Computed values

CaRuSb2Te6 (P2/m) / r2SCAN meta-GGA / volume per atom: 32.2 Å3/atom
(111)-oriented NiPt surface (I41/amd) / r2SCAN meta-GGA / surface energy per unit area: 1.93 J/m2
BeCN2 (I-4m2) / r2SCAN meta-GGA / magnetic moment: 0.00 Bohr magnetons per atom
Ge3As2Se3 (R-3m) / r2SCAN+rVV10 / volume per atom: 25.6 Å3/atom
Al2MoSe4 (P-1), without spin polarization / r2SCAN+rVV10 / computed Eg^dir: 1.37 eV
HfAg3 (Pmmn) / r2SCAN meta-GGA / crystal density: 11.64 g/cm^3 / cohesive energy: 3.72 eV atom⁻¹ / DOS(EF): 0.516 per eV per atom
Li2Co2NiRh3 (P-6m2), double counting: fixed, kelvin: 600 / PBEsol+DMFT at 600 K with a fixed double counting, paramagnetic / paramagnetic DMFT band gap: 0.0 eV / effective mass enhancement from dynamical mean-field theory: 2.00 / γ per formula unit (DMFT): 59.4 mJ/(mol K²) / maximum persistent local moment μ_loc (one Cartesian component, paramagnetic DMFT): 1.00 μB / largest equal-time local moment ⟨m_z²⟩^(1/2) from dynamical mean-field theory (DMFT): 1.70 μB
WO2 (Pbcn), element: W / PBEsol+U+V / average U value from linear response theory: 4.12 eV / average metal–ligand intersite Hubbard V from linear response: 1.04 eV / d-projected weight at the valence-band maximum (VBM) within PBEsol+U+V: 60 %
Hf3Te5 (C2/m) / r2SCAN+rVV10 / ΔEf: -0.89 eV atom⁻¹
Sb2Se3 (C2/m) / r2SCAN+rVV10 / shear modulus G: 18 GPa / modulus of elasticity: 45 GPa
MnFeF5 (C2/c) / HSE06 hybrid DFT / maximum atomic magnetic moment μ_max: 4.16 μB / saturation magnetic polarisation Js: 0.00 T / E(lowest non-FM order) − E(FM): -73 meV per magnetic atom
Te2Se2O3 (P1) / r2SCAN+rVV10 / volume per atom: 20.0 Å3/atom
LiZrCo4 (F-43m) / r2SCAN meta-GGA / ΔEf: -0.09 eV atom⁻¹
Mn3C (P6322) / r2SCAN meta-GGA / crystal density: 6.25 g/cm^3 / E_hull (compound itself excluded from the hull): 60 meV/atom / cohesive energy: 4.34 eV atom⁻¹ / DOS(EF): 0.73 per eV per atom; vs expt.: Mn3C (Pnma): density 7.53 g/cm³ (X-ray)
Cu2FeF6 (P-1) / r2SCAN+U / ΔEf: -2.02 eV atom⁻¹
Pt3InAs5 (Pca21) / r2SCAN+rVV10 / volume per atom: 18.5 Å3/atom
Zn3Mo2N4 (P63mc) / r2SCAN meta-GGA / volume per atom: 11.0 Å3/atom
Zr2SnSe5 (P3m1) / r2SCAN+rVV10 / compression modulus: 29 GPa
Ba2Sm2Zn2MnFeO10 (P-4m2) / r2SCAN meta-GGA / ΔEf: -2.64 eV atom⁻¹
Cr2Sn2S5 (Pnma) / HSE06+D3 / ΔEf: -0.82 eV atom⁻¹
AgC2Sb (P-1) / r2SCAN+rVV10 / crystal density: 6.22 g/cm^3 / E_hull (compound itself excluded from the hull): 40 meV/atom / cohesive energy: 5.31 eV atom⁻¹ / DOS(EF): 0.11 per eV per atom
Ca4MgPdSi2 (I4/mcm) / DFT (PBEsol) / volume per atom: 22.9 Å3/atom
PtAl4Ge5 (Cmcm) / r2SCAN meta-GGA / magnetic moment: 0.00 Bohr magnetons per atom
GeSi2O2 (C2) / r2SCAN meta-GGA / ΔEf: -1.75 eV atom⁻¹